hydroxylated α-cristobalite SiO2(101) (single silanols, 4.9 OH/nm²), band of the bend of OH bonded to Hf and Si (mixed with the Si-O stretch of OH bonded to Si; bend of OH bonded to Si; the higher in wavenumber of 2 such; 2 modes per cell) at the reacting site before the step Hf-O-H* + ZrCl4 → Hf-O-ZrCl3* + HCl (earlier: HfCl4 binds at O-H and loses Cl as HCl, then H2O replaces the grafted group's Cl with OH, releasing HCl (three times)), 1.6 nm² cell
functional: r2SCAN+rVV10
share of the named motion in the band: 34 %